HSE06 on r2SCAN geometries run on amorphous In-Ga-Zn-O (In:Ga:Zn = 3:1:1), Ga atom (bonded to 5 O; to 4 O without the defect; 2.40 Å from the defect) at interstitial H (charge -1; as a hydroxyl; nearest metals Ga at 2.4 Å, Ga at 2.4 Å, In at 3.0 Å, In at 3.0 Å and Zn at 3.3 Å) (remark: such values missed their lab check; a learned potential made the glass; metals trap two of the electrons, and in HSE06 such forms are almost never as stable as charge +1; includes a lasting rearrangement of the glass) finished: quadrupole coupling C_Q of ⁷¹Ga = 8.1 MHz
r²SCAN run on silicon carbide (SiC) (F-43m), tungsten replacing silicon at the carbon core of the Lomer edge dislocation, Burgers vector 1/2⟨110⟩, line along ⟨110⟩, glide plane (001), core structure: 5/7 ring, one defect per 12.3 Å of line (remark: the crystal between the cell's cores is strongly sheared) finished: distance from W to its nearest atom (at the core, charge +1) = 2.01 Å, Löwdin charge of W (at the core, charge +1) = 1.22 e, Hirshfeld moment of W (at the core, charge +1) = 0.71 μB, distance of its best site from the core's centre (charge +1) = 3.1 Å, excess Voronoi volume of its best site in the clean core (charge +1) = 19.8 %